Simulation summary

Calculations on an O atom (bonded to 1 In, 1 Ga and 1 Zn; 2.68 Å from the defect) at interstitial H (charge +1; as a hydroxyl; nearest metals Zn at 2.3 Å, Zn at 2.5 Å, In at 2.5 Å, In at 2.6 Å and In at 2.8 Å) in a-InGaZnO4 with r2SCAN (remark: such values missed their lab check; a learned potential made the glass) yield a quadrupole coupling C_Q of ¹⁷O of 5.45 MHz and a field-gradient asymmetry η of 0.64.